compound, space group, case, theory, result
MgRhPdZn(1 1 0) surface, F-43m, thickness t = 8.6 Å, r2SCAN+SOC, surface energy σ 1.57 J/m2
AgZnGaTe3(0 1 0) surface, Cm, thickness t = 6.5 Å, HSE06, ionization potential 5.63 eV
TaCuZn2, Cmmm, -, BEEF-vdW, volume 14.8 Å³/atom
V5GaGe2(1 0 1) surface, I4/mcm, thickness t = 10.6 Å, r²SCAN, N(E) within ~0.2 eV of EF 0.750 states/eV per atom
Fe2TlSnO6, R3, "Si substituting for Sn, 1 in 4", PBEsol, substitution energy -2.47 eV
MnFe2Al3, -, "(101) film, film thickness ~8 Å, {310}-oriented with respect to the parent cubic axes", AM05, N(E) within ~0.2 eV of EF 1.110 states/eV per atom; spin polarization near EF -49.11 %; maximum atom-resolved spin moment 2.640 μB
ZrTiN, Pmmn, -, LDA, N(E) within ~0.4 eV of EF 0.714 states/eV per atom
Ta4IrC2, Cmcm, "neutral tantalum on the iridium site (Ta_Ir), supercell size: 42 atoms, reference: pure elements", PBEsol, formation energy E_f 2.12 eV